Simulation summary

When Bi4TeSeS [R-3m] (periodic 2/2 multilayer) is calculated with LDA, the volume is 30 Å³ per atom.
When NaLiPbGeBr3Cl3 [R3] (1 + 1 superlattice) is calculated with PET-OMat-S (machine-learned potential), the volume is 30 Å³ per atom.